CsPt2Zn in P63/mmc by GGA-PBE => magnetization M 0.00 Bohr magnetons per atom
Mg4ZnO5 in I4/m by r²SCAN => crystallographic density Dx 4.30 g cm⁻³, energy above the convex hull of competing phases 17 meV atom⁻¹, E_coh per atom 4.94 eV per atom
Sr4TiTe2O12 in P4/m by r²SCAN => atomic volume 13.1 Å³ per atom
A-type NiSi2/Si (Pt first, 2/3 Sb in plane 0, doping 3 × 10²⁰ cm⁻³) by LDA => ΦBn 0.000882 eV, work of separation W_sep 2.18 J m-2, Fermi level depth in the slab's bands 0.00 eV, log10 of ρc for the n-type contact -9.40 Ω cm², log10 of the p-type contact resistance-area product -8.57 Ω cm²
ZrCl in R-3m by optB86b-vdW => crystallographic density Dx 4.69 g cm⁻³, energy above the convex hull of competing phases -32 meV atom⁻¹, Fermi-level density of states 0.27 per eV per atom
magnesium-doped CuGaO2 with a dopant concentration of 10^18.5 cm⁻³, grown at 1100 °C with anion and copper shares of 0.65 and 1 respectively by r2SCAN (remark: a lower limit) => log₁₀ solid solubility (cm⁻³) 21.50
half-Heusler ZrRuSb, (111) surface by RPBE => non-dissociative CH4 adsorption energy with the RPBE functional -0.07 eV, RPBE energy of CH4 fragments coadsorbed on neighboring sites -0.57 eV
rock-salt MnO in Fm-3m, neutral vacant O site by r2SCAN+U => total magnetic moment difference (cell with one vacancy minus perfect cell) 0.00 μB